Computed values

At the r2SCAN+rVV10 level, one Kr atom in amorphous SiO2 with one OH group to six Si (modelled as Si36O75H6) (at one cell's bottleneck, centred 0.87 Å from the nearest atom of the undisturbed glass, closest contact Kr to H 2.74 Å, at the transition state) (remark: the glass is a bond-switching model) shows a highest harmonic vibrational wavenumber of the guest in the rigid glass of 140 cm-1 and a 2nd highest harmonic normal-mode frequency of the gas species with the glass network fixed of 60 cm-1. At the PBEsol (partly with r2SCAN force constants) + T-matrix and Boltzmann transport level, boron on the nitrogen site in β-Si<sub>3</sub>N<sub>4</sub> (P6<sub>3</sub>/m) (2c (on the threefold axis) N site, neutral, B relaxed off the site, 1e20 defects/cm³, 300 K, relaxation-time approximation) (remark: the same calculation in r2SCAN missed its lab check; this method makes the pure crystal's conductivity far too high) shows a cut-off frequency below which phonon modes account for 50% of the lattice heat conduction of 3.9 THz and a mean free path below which phonons carry 50% of the heat of 280 nm. At the HSE06 on r2SCAN+rVV10 geometries level, 4H hexagonal PrScO3 (stress-free) (remark: not checked against measurements; the 4H hexagonal cell's phonons weren't tested) shows an energy above the perovskite phase of 575.8 meV per formula unit. According to PBEsol, tetragonal (P42/nmc) HfO2 with Sm on 12.5% of the cation sites and compensating vacancies on 3.12% of the O sites (stress-free, one quasi-random Hf28Sm4O62 cell) (remark: the same calculation in r2SCAN+rVV10 missed its lab check; the tetragonal cell is distorted, and is tetragonal only on average; nearer to cubic than to tetragonal) has a ⟨ε^S⟩, static relative permittivity of 33.7, a lowest principal static dielectric constant at constant strain of 26.3, an intermediate principal static dielectric constant at constant strain of 31.3 and a maximum principal value of the clamped static dielectric tensor (constant strain) of 43.5.